DFT results

When a 2D sheet of boron nitride (BN) (uniaxial ε = -2.4% along the shortest lattice translation) is calculated with Tersoff (force field), the strain energy per atom is 12.31 meV per atom and the 2D uniaxial stress σ (positive in tension) is -6.064 N/m. We ran DFT-PBEsol on TaRePb2Si2 (C2/m) and found that its density of states N(E) averaged over approximately E<sub>F</sub> ± 0.2 eV is 0.352 states/eV per atom. We ran DFT-PBEsol on Fe<sub>3</sub>Co<sub>2</sub>Ni<sub>7</sub> (Pmm2) (biaxial ε<sub>∥</sub> = +3.6%, (001) plane) and found that its total magnetic moment per atom is 1.33 Bohr magnetons per atom. When InGaS2 (P63mc) is calculated with r²SCAN+rVV10, the m<sub>e</sub>* is 0.20 m0.